Calculated properties

Compound	Space group	Functional	Result
Co2MnSn	Fm-3m	r²SCAN, from the optical spectrum	free-carrier plasma energy 5.22 eV
Yb3Pd4Ge4	Immm	r2SCAN meta-GGA	ΔH_f -0.85 eV atom⁻¹
LuNbC2	R-3m, no. 166	r2SCAN meta-GGA	atomic volume 12.5 Å³/atom
stannite-type AZTS	-	G0W0 from r²SCAN, with spin-orbit coupling where it matters, at 300 K	G0W0 hole density-of-states effective mass 1.30 m₀